Simulation summary

Zn3V2O8 (space group Cmce), temperature: 300 by r2SCAN meta-GGA -> lattice thermal conductivity along [001] at 300 K obtained by solving the BTE with r2SCAN force constants 4.01 W/(m K)